{"compound": "GaIn2N3", "space_group": "P3m1, No. 156", "method": "rSCAN", "theoretical electronic band gap [eV]": 0.27}
{"compound": "gamma-TiAl", "space_group": "P4/mmm", "system": "1 + 1 superlattice", "method": "PBE", "theoretical electronic band gap [eV]": 0.00, "experiment": "TiAl (phase not stated): band gap 0 eV (metallic, no gap)"}
{"compound": "WSSe", "system": "sheet, two layers, parallel, S over a hollow", "method": "HSE06", "theoretical electronic band gap [eV]": 1.53}
{"compound": "ZnMgIn2Si2N6", "space_group": "P1, No. 1", "system": "1/1 superlattice", "method": "PBE", "theoretical electronic band gap [eV]": 1.87}